DFT results

According to DFT-r2SCAN, Ba4Ga4AlSi3 [I-42m, tetragonal] (remark: doubtful) has a mixing energy relative to BaGaAl and BaGaSi in the P4/nmm structure of 9.167 meV atom⁻¹.
According to vdW-DF2, Ba4Ga4Al3Si [I-42m, tetragonal] (remark: doubtful: it includes the strain energy of another functional's geometry) has a mixing energy relative to BaGaAl and BaGaSi in the P4/nmm structure of 15.94 meV atom⁻¹.